Calculated properties

We ran LDA on ordered In0.5Ga0.5N in P3m1, trigonal and found that its volume is 13.1 Å³ per atom.
We ran HSE06@PBE on ZrSiC2 in R3m, rhombohedral ([0001] axis strained uniaxially by -0.8%) and found that its calculated band gap is 1.82 eV.
We ran WC on SrHfO3 in Imma and found that its volume is 13.5 Å³ per atom.
We ran PBE+D3(BJ) on ordered Sb2Se0.5S0.5 in P-3m1, trigonal (constrained to the Bi4SeS lattice) (remark: doubtful) and found that its density of states within about 0.4 eV of the Fermi level is 0.459 states/eV per atom.
When an atomically thin sheet of WTaSe2Te2 is calculated with PBE (remark: doubtful), the work function is 4.64 eV.
When Zn3O2Se in Imm2, orthorhombic is calculated with PBE, the volume is 15.3 Å³ per atom.
We ran PBEsol on CuAu-ordered Ga0.5Al0.5N in P-4m2, tetragonal ((110)-plane biaxial strain: +3%, cell clamped out of plane) (remark: without LO-TO splitting) and found that its top optical phonon is 641 cm⁻¹.
We ran PBEsol on VCoSi in F-43m, cubic and found that its shear modulus (Hill average) is 112.4 GPa, its Young's modulus (Hill average) is 285.9 GPa, its elastic constant C11 is 348.2 GPa, its elastic constant C12 is 139.8 GPa and its elastic constant C44 is 118.2 GPa.